| Crystal | Symmetry | Case | Functional | Lattice parameter a [Å] | b lattice parameter [Å] | Unit-cell edge length c [Å] | avg. dopant–NN distance (6 neighbors) [Å] | Relative variation of the volume per atom [%] |
|---|---|---|---|---|---|---|---|---|
| orthorhombic ordered PbSe$_{0.5}$Te$_{0.5}$ | Pmm2 | $\mathrm{P_{Se}}$, substituted fraction x = 1/8 | r²SCAN | 4.455 | 6.327 | 4.610 | 3.026 | -0.859 |